First-principles data

[DFT-r2SCAN] Nb3WO8 (space group Pm-3m): density of electronic states g(E) within roughly 0.4 eV on either side of the Fermi level = 1.091 states/eV per atom
[DFT (LDA)] TaTiW8 (space group P-1): density of electronic states g(E) within roughly 0.4 eV on either side of the Fermi level = 0.504 states/eV per atom
[WC] La3Ti3Al2C2 (space group Fmmm): density of electronic states g(E) within roughly 0.4 eV on either side of the Fermi level = 0.942 states/eV per atom
[r2SCAN+D3(BJ)] HfTi4S4Se6 (space group P3m1), -2.4% uniaxial strain along [1-100]: density of electronic states g(E) within roughly 0.4 eV on either side of the Fermi level = 0.279 states/eV per atom, elastic strain energy = 4.877 meV per atom, uniaxial stress σ (positive in tension) = -3.008 GPa
[BEEF-vdW] MgY3O (space group Pm-3m): density of electronic states g(E) within roughly 0.4 eV on either side of the Fermi level = 0.726 states/eV per atom
[DFT (LDA)] LaSc2In3 (space group P4/mmm): density of electronic states g(E) within roughly 0.4 eV on either side of the Fermi level = 0.781 states/eV per atom
[DFT (LDA)] BaSrAu4Ag2Zn4 (space group C2/m): density of electronic states g(E) within roughly 0.4 eV on either side of the Fermi level = 0.373 states/eV per atom
[DFT-PBEsol] TaVIr2O8 (space group Immm), (001) in-plane biaxial strain of +0.5%: density of electronic states g(E) within roughly 0.4 eV on either side of the Fermi level = 0.400 states/eV per atom, spin polarization near E_F = 29.82 %, maximum local spin moment = 0.876 Bohr magnetons, elastic strain energy = 1.148 meV per atom, ⟨σ_∥⟩ (tension positive) = 3.329 GPa